Computed values

Calculations on AgCoCl3 [Cmc21] with HISS (remark: not the ground state) yield a net moment of 0.60 μB/atom.
With PBEsol, we obtain for the (101) facet of SrCo$_2$Sb$_2$ [I4/mmm] (12.0 Å thin film) a net moment of 0.16 μB/atom.